Calculated properties

Nb2In (I4/mmm) | r²SCAN | density of electronic states g(E) within roughly 0.4 eV on either side of the Fermi level: 0.810 states/eV per atom
Ti2SnS4Te2 (Cm) | vdW-DF3-opt1 | atomic volume: 23.7 A^3/atom
Hf2STe3 (Pm), phosphorus-for-tellurium substitution (site 2 of 3), 1 out of 12 | HSE06+D3(BJ) | substitution energy E_sub: 1.05 eV
FrPbCO3F (P-6m2), (11-20) facet, film thickness 5.4 Å | PBEsol | electron affinity: 1.80 eV